[r2SCAN+SOC] Ga2CrTe4 [P-3m1]: μ₀H_K = 8.4 T